Calculated properties

r²SCAN+U+rVV10 run on Mg3CrBr8 in C2/m finished: chromium electric field gradient (V_zz) = 10.5 ×10²¹ V/m², (V_xx − V_yy)/V_zz at the Cr site = 0.04, magnitude of the Cr quadrupole coupling constant = 37.9 MHz, highest-frequency Cr NQR line = 19.0 MHz
DFT-r2SCAN run on InIr₂La₅ in I4/mcm (remark: elastically unstable) finished: density = 8.36 g cm⁻³